Simulation summary

A neutral Mo vacancy (site 2 of 4) in Mo4S3Se4Te [P3m1] (48-atom cell, from the pure elements) was studied in r2SCAN+rVV10 (remark: doubtful: it includes the strain energy of another functional's geometry), where its defect formation enthalpy ΔHf equals 5.9 eV.
The (0001) face of β-trisilicon tetranitride (5.9 Å thick layer) was studied in PBE, where its ionisation energy equals 6.1 eV.
An As(Te) center in ordered PtS0.5SeTe0.5 [Pm, no. 6] (25% As substitution) was studied in LDA, where its DOS near EF (about ±0.4 eV) equals 0.279 states/eV per atom.
Within HSE06, a vanadium dopant on a Cd site in ordered Cd0.5Hg0.5S0.5Te0.5 [P3m1, no. 156] (doped with 25% vanadium, biaxially strained by +0.8% in the ordered crystal's own (0001) plane) (remark: doubtful: the moment doesn't fit the electron count, so bands are partly filled on this k-mesh) is found to have a calculated energy separation between the highest filled and lowest empty states of 0.000 eV, a total spin moment ms of the cell of 2.749 Bohr magnetons and a largest local magnetic moment (spin contribution) of 2.358 Bohr magnetons.
LaLu5ScAlO12 [Cm, no. 8] was studied in PBEsol (remark: doubtful), where its mh* (harmonic average over directions) equals 2.557 mₑ.
Within HSE06, ordered Hf0.5Zr0.5SiO4 [I-4m2, no. 119] is found to have a calculated band gap Eg of 6.8 eV.
Within LDA, the (010) face of Ge2SiC3 [Cm, no. 8] (6.4 Å thick layer) is found to have an EA of 4.5 eV.
Within PBEsol, GaAlNAs [P3m1] is found to have a DOS near EF (about ±0.4 eV) of 0.120 states/eV per atom.